Q: What does ωB97M-V//ωB97X-D3(BJ) give for the gas-phase dissociation InH3(SMe2)⁻ (in loosely held pieces) → InH2(SMe2) + H⁻ (remark: not checked against measurements)?
A: The D(0 K) is 2.66 eV.